H_i in amorphous InGaZnO₄ generated with a cooling rate of 270 K/ps, 168-atom supercell, sample 3, E_F at the CBM, referenced to ½H₂
functional: DD-PBE0
remark: a learned potential made the glass; the activation energy is too high, to judge by measurements
E_f + E_m (lowest formation energy, long-range migration barrier), q = +1: 0.59 eV

an O vacancy in amorphous In-Ga-Zn oxide (In:Ga:Zn = 2:1:1), 171-atom sample no. 4, Fermi level at the conduction band minimum, against ½O2
functional: HISS
remark: a learned potential made the glass; not checked against measurements; the highest saddle's energy is only estimated; corrected for the glass's own relaxation
E_f + E_m (lowest formation energy, long-range migration barrier), q = +2: 3.81 eV